LAK + Boltzmann transport with a constant mean free path predicts that YNiAl₂ intermetallic [Cmcm, no. 63] (r2SCAN-relaxed structure, a < c < b) (remark: not checked against measurements) has a three-axis-averaged transverse orbital Δρ/ρ(0) at Bℓ = 100 T nm (ℓ the mean free path) of 0.79 %, a three-axis-averaged transverse orbital Δρ/ρ(0) at Bℓ = 1000 T nm (ℓ the mean free path) of 22 %, an orbital LMR at B × MFP = 100 T nm (mean of three axes) of 0.25 % and an orbital LMR at B × MFP = 1000 T nm (mean of three axes) of 6.7 %.

PBEsol + Boltzmann transport with a constant mean free path gives Ca₅Pd₆Ge₆ (calcium palladium germanide) [Im3̄m, no. 229] (r2SCAN-relaxed structure) (remark: not checked against measurements) a three-axis-averaged transverse orbital Δρ/ρ(0) at Bℓ = 100 T nm (ℓ the mean free path) of 2.7 %, a three-axis-averaged transverse orbital Δρ/ρ(0) at Bℓ = 1000 T nm (ℓ the mean free path) of 60 %, an orbital LMR at B × MFP = 100 T nm (mean of three axes) of 1.5 % and an orbital LMR at B × MFP = 1000 T nm (mean of three axes) of 16 %.

PBEsol + Boltzmann transport with a constant mean free path predicts that PdSe [P42/m] (r2SCAN structure) (remark: not checked against measurements; its Fermi surface is small, so slight doping could change this greatly; it has a gap, or nearly one, in some functional, so may be no metal) has a three-axis-averaged transverse orbital Δρ/ρ(0) at Bℓ = 100 T nm (ℓ the mean free path) of 1.6 %, a three-axis-averaged transverse orbital Δρ/ρ(0) at Bℓ = 1000 T nm (ℓ the mean free path) of 110 %, an orbital LMR at B × MFP = 100 T nm (mean of three axes) of 0.17 % and an orbital LMR at B × MFP = 1000 T nm (mean of three axes) of 3.8 %.

r²SCAN+SOC + Boltzmann transport with a constant mean free path predicts that fluorite-type PtSn₂ [Fm3̄m, no. 225] (r2SCAN-relaxed structure) (remark: not checked against measurements) has a three-axis-averaged transverse orbital Δρ/ρ(0) at Bℓ = 100 T nm (ℓ the mean free path) of 0.97 %, a three-axis-averaged transverse orbital Δρ/ρ(0) at Bℓ = 1000 T nm (ℓ the mean free path) of 35 %, an orbital LMR at B × MFP = 100 T nm (mean of three axes) of 0.39 % and an orbital LMR at B × MFP = 1000 T nm (mean of three axes) of 8.2 %.